compound  case  theory  remark  isotropic ²⁹Si hyperfine coupling a [MHz]  axial ²⁹Si hyperfine coupling b (A∥ = a + 2b) [MHz]
Si  Sb–vacancy complex (Sb$_{\mathrm{Si}}$–V$_{\mathrm{Si}}$), charge -2, spin 1/2, about D3d symmetry, nucleus: Si with 4 Si at 2.36 Å, 3.84 Å from the atom with the most spin, mean of 6 alike  DD-PBE0 on HSE06 geometries  probably depends on the cell's size; sensitive to the k-mesh; rough, as it's sensitive to the k-mesh; the isotropic part lacks core polarization  -4.88  -0.12